DFT-PBEsol gives Sr3AsFBr2 in P4/mmm, #123 an average electron effective mass of 0.38 m_0.